Simulation summary

## zircon-type TaBO4
r2SCAN meta-GGA results
density: 8.00 g/cm³
energy above competing phases: -68 meV/atom
cohesive energy: 7.18 eV/atom
measured: density = 7.86 g/cm³ (behierite)